* Sb1 Y2 Zn1 (Amm2, no. 38): r2SCAN+rVV10 Y 4d PDOS at EF (states/eV/Y atom) 1.04, Zn 3d PDOS at EF (states/eV/Zn atom) 0.015, Sb 5s PDOS at EF (states/eV/Sb atom) 0.006, Sb 5p PDOS at EF (states/eV/Sb atom) 0.064
* As2 Au1 Cu1 Rb4 (C2/m, no. 12): r2SCAN+rVV10 shifted to the HSE06 gap theoretical absorption edge offset above Eg 0.50 eV, lowest photon energy with direct absorption coefficient α_dir ≥ 10 μm⁻¹ 2.46 eV, α at 589 nm (direct transitions only) 0.49 per μm, ideal solar cell efficiency η (thickness L = 0.5 μm, direct absorption) 18.3 %
* Cu2 F4 Hg1 (C2/c, no. 15): r2SCAN meta-GGA Cu 3d PDOS at EF (states/eV/Cu atom) 0.65, Hg 5d PDOS at EF (states/eV/Hg atom) 0.006, F 2p PDOS at EF (states/eV/F atom) 0.072
* Al5 Ba1 Pd1 Rh1 (Imm2, no. 44): r2SCAN meta-GGA V/N 20 Å3/atom